First-principles data

| formula | system | functional | remark | result |
|---|---|---|---|---|
| α-cristobalite SiO2(101) with 4.9 single silanols per nm² | reaction O-Y(MeCp)2* + O3 → O-Y(MeCp)(MeCpO3)* (oxidant's insertion; following O-H* + Y(MeCp)3 → O-Y(MeCp)2* + MeCpH; the grafted Y is bonded to one O and one OH of the surface), 1.63 nm² cell | transition-state theory on RPBE//r²SCAN+rVV10 | not checked against measurements; an electron probably moves on adsorption; its electronic state is in doubt; one determinant describes ozone poorly; the surface has already gained unpaired spins | log10 k_ads→TS (k in s⁻¹) at 100 °C 5.4; log10 k_ads→TS (k in s⁻¹) at 200 °C 6.6; log10 k_ads→TS (k in s⁻¹) at 300 °C 7.5; log10 k_ads→TS (k in s⁻¹) at 400 °C 8.0 |
| AlN(10-10), otherwise clean | reaction OH* → O* + H* (decomposition of an adsorbed fragment; the group's H moves to a surface N atom that is three or more bonds from its site, and its O atom bonds to a surface Al atom that is two bonds from its site) at two bonded surface atoms (Al-OH and N-H), 1.23 nm² supercell | transition-state theory on rev-vdW-DF2//r²SCAN+rVV10 | r2SCAN+rVV10 missed its lab check on barriers | log₁₀ k at 1100 °C (barrier crossing, k in s⁻¹) 8.3; log₁₀ k at 1350 °C (barrier crossing, k in s⁻¹) 8.9; log₁₀ k at 1600 °C (barrier crossing, k in s⁻¹) 9.4 |